Computed values

Calculations on Re on Os's site at the I2 stacking fault on (0001) in osmium (Os) (P63/mmc) with r2SCAN (remark: this method missed its lab check) yield a change in fault energy per 1% of sites, estimated for a dilute random solid solution of 2.7 mJ/m².
With r2SCAN, we obtain for Co on Zr's site at the I2 stacking fault on (0001) in Zr (P63/mmc) (remark: this method missed its lab check; a lower structure may be missing) a change in fault energy per 1% of sites, estimated for a dilute random solid solution of -8.7 mJ/m².